When near-interfacial O-site C in a heterostructure of amorphous Al2O3 on bixbyite-phase In2O3(001) (2.5 Å from interface 1, on the bixbyite In2O3 side) is calculated with HSE06 (remark: one site in one model; a metastable level; the defect moves or rebonds away from this site; includes a wider rearrangement of the stack; an unsure charge correction; this method missed its lab check), the E(+6/+4) − EV in bixbyite In2O3 is 2.27 eV.